- Ta2CuLaO7Br (space group P4/mmm): r2SCAN effective hole mass parallel to the ab plane 0.54 m0
- KNpH2Cl8 (space group P-1): r²SCAN+rVV10 m_h* (∥ a) 17 m0
- CaHoCuS3 (space group Cmcm): r2SCAN m_h* (∥ a) 0.92 m0, hole mass parallel to the c-axis 0.99 m0, hole effective mass along b 2.8 m0
- CeS3 (space group P21/m): r²SCAN+rVV10 hole effective mass at 2 degrees from the crystallographic a direction 1.2 m0, hole effective mass along b 2.6 m0, m_h* (2° from c*) 25 m0
- weberite-type Na2Te2O7: r2SCAN hole effective mass along b 2.8 m0, hole mass parallel to the c-axis 7.6 m0, m_h* (∥ a) 17 m0
- PtSO4 (space group C2/c): r2SCAN m_h* (10° from c*) 2.2 m0, hole effective mass along b 4.8 m0, hole effective mass at 10 degrees from the crystallographic a direction 6.1 m0
- C7H15N3O5 (space group P21): r²SCAN+rVV10 hole effective mass along b 13 m0, hole effective mass at 2 degrees from the crystallographic a direction 42 m0
- BaSiTe3 (space group P-1): r²SCAN+rVV10 effective mass of holes at 17° to the b-axis 0.32 m0, m*_h (17° off [1−11]) 1.1 m0, m*_h (16° off [10−1]) 4.8 m0